{"compound": "Nb3 O6 Y1", "space_group": "P6_322", "method": "DFT-r2SCAN", "cell volume per atom [Å^3/atom]": 12.8}